Computed values

* low-density amorphous InGaZnO4 (5.53 g/cm³), In atom (bonded to 5 O; 2.62 Å from the defect) at interstitial H (charge +1; as a hydroxyl; nearest metals In at 2.6 Å, In at 2.6 Å, Ga at 2.8 Å, Zn at 3.1 Å and In at 3.1 Å): HSE06 on r²SCAN geometries (remark: such values missed their lab check, which had only other elements; a learned potential made the glass; includes a lasting rearrangement of the glass) quadrupole coupling constant C_Q of ¹¹⁵In 300 MHz